First-principles data

Crystal & Symmetry & System & Method & Remark & Isotropic ¹⁹³Ir hyperfine coupling a [MHz] \\
\hline
indium gallium zinc oxide (InGaZnO₄) & No. 10 & Ir-for-Ga substitution (Ir_Ga), Ga and Zn ordered in rows, charge +1, spin 1/2, about Cs symmetry, nucleus: Ir with 5 O at 1.89 to 2.06 Å, part of the defect and with the most spin & DD-PBE0 on HSE06 geometries & transition-metal guests' couplings missed their lab check; much of the isotropic part may be the PAW potential's error; the PAW potential made test molecules' isotropic parts too large; the orbital term is left out, and may be large; the isotropic part lacks core polarization & -92.7 \\